Calculated properties

When the reaction SiF2CH3* → CH3* + SiF2* on Ru(0001) is calculated with rev-vdW-DF2 (remark: not checked against measurements), the reaction energy E_rxn, non-interacting separate adsorbates is -0.36 eV.